Computed values

1. surface reaction SiCl_ads + H_ads → HCl_ads + Si_ads on Mo(111): optB88-vdW//rev-vdW-DF2 (remark: the same calculation in rev-vdW-DF2 missed its lab check; probably too high; only an estimate, as no saddle converged; a reactant or product has no intact minimum) ΔE‡ from the separately adsorbed reactants 1.33 eV